Calculated properties

GGA-PBEsol gives CoGe2 (Cmce) (+1.5% biaxial strain in the (100) plane) a volume of 14.3 A^3/atom.